Simulation summary

1. C15 Zn2Hf: GGA-PBE Hf spin magnetic moment m_s 0.43 μ_B